Computed values

* Sr<sub>2</sub>CaTaO<sub>6</sub> (space group P2<sub>1</sub>/c): r²SCAN formation energy per atom -3.05 eV atom⁻¹